Calculated properties

| formula | symmetry | theory | remark | ΔEf [eV/atom] |
|---|---|---|---|---|
| Ge3Si3N8 | R-3m | GGA-PBE | doubtful: it includes the strain energy of another functional's geometry | -0.4 |